Simulation summary

an O vacancy with added 2 H near the interface of amorphous SiO2 on amorphous InGaZnO4, 3.1 Å into the amorphous InGaZnO4 from interface 2 by HISS (remark: one site in one model; a lower structure may be missing; the passivant doesn't stay bonded at the defect; an unsure charge correction; not checked against measurements) → energy required to remove 2 H as free atoms, with E<sub>F</sub> at the VBM of amorphous InGaZnO<sub>4</sub> 11.34 eV, energy required to remove 2 H as free atoms, with E<sub>F</sub> at the mid-gap of amorphous InGaZnO<sub>4</sub> 7.79 eV
near-interface O vacancy complexed with 2 H atoms at HfSiO<sub>4</sub>/Si(001), 0.4 Å into amorphous HfSiO<sub>4</sub> from interface 1, the upper Si(001) face against HfSiO<sub>4</sub> by hybrid DFT (HSE06) (remark: one site in one model; its depth differs with its charge; not checked against measurements) → binding energy relative to 2 free H atoms (positive if bound), Fermi level at the VBM of Si 5.46 eV
C vacancy with added 2 H near the interface of SiO2 on the polar faces of 4H-SiC, 3.8 Å from the SiO<sub>2</sub>/4H-SiC(0001) Si-face interface (interface 1), on the 4H-SiC side by HISS (remark: one site in one model; not checked against measurements) → E<sub>b</sub> relative to 2 free H atoms (positive if bound), at fixed charge q = +2 5.02 eV, E<sub>b</sub> relative to 2 free H atoms (positive if bound), at fixed charge q = +1 5.03 eV, E<sub>b</sub> relative to 2 free H atoms (positive if bound), at fixed charge q = 0 5.11 eV, E<sub>b</sub> relative to 2 free H atoms (positive if bound), at fixed charge q = -1 4.74 eV, E<sub>b</sub> relative to 2 free H atoms (positive if bound), at fixed charge q = -2 4.36 eV, binding energy (positive if bound) relative to 2 free H atoms (Fermi level at the VBM of 4H-SiC) 5.02 eV
V_O carrying 2 extra H atoms near the Al<sub>2</sub>O<sub>3</sub>/GaN(0001) heterointerface, Al<sub>2</sub>O<sub>3</sub>/GaN interface #1 (Ga-polar, (0001)), 2.7 Å on the amorphous Al<sub>2</sub>O<sub>3</sub> side by HISS (remark: one site in one model; the carrier is trapped on other atoms nearby; not checked against measurements) → E<sub>b</sub> relative to 2 free H atoms (positive if bound), at fixed charge q = +1 3.37 eV
an N vacancy with added 2 H near the interface of Si3N4 on the polar faces of GaN, 5.1 Å into the amorphous Si3N4 from interface 1, the Ga face, (0001), of GaN against Si3N4 by HISS (remark: one site in one model; includes a wider rearrangement of the stack; its rebonding leaves an atom further out short of a bond; the passivant doesn't stay bonded at the defect; not checked against measurements) → E<sub>b</sub> relative to 2 free H atoms (positive if bound), at fixed charge q = +3 7.00 eV, binding energy relative to 2 atomic H (positive if bound), E<sub>F</sub> = 0 at the GaN VBM 7.00 eV
V_O carrying 2 extra H atoms near the amorphous SiO<sub>2</sub>/orthorhombic Hf<sub>0.5</sub>Zr<sub>0.5</sub>O<sub>2</sub>(100) interface, within non-crystalline SiO<sub>2</sub>, 5.7 Å from interface no. 1 by DFT (r2SCAN) (remark: one site in one model; not checked against measurements) → E<sub>b</sub> relative to 2 free H atoms (positive if bound), at fixed charge q = 0 6.31 eV, binding energy (positive if bound) relative to 2 free H atoms (Fermi level at the CBM of orthorhombic Hf0.5Zr0.5O2) 6.31 eV
O vacancy decorated with 2 H near the interface of amorphous HfO<sub>2</sub> on amorphous SiO<sub>2</sub> (model no. 2), within non-crystalline HfO<sub>2</sub>, 0.3 Å from interface no. 1 by hybrid DFT (HSE06) (remark: one site in one model; not checked against measurements) → E<sub>b</sub> relative to 2 free H atoms (positive if bound), at fixed charge q = +1 4.33 eV, E<sub>b</sub> relative to 2 free H atoms (positive if bound), at fixed charge q = 0 5.18 eV, total binding energy with respect to 2 isolated H atoms (positive = stable), Fermi level at the a-HfO<sub>2</sub> conduction band edge 5.18 eV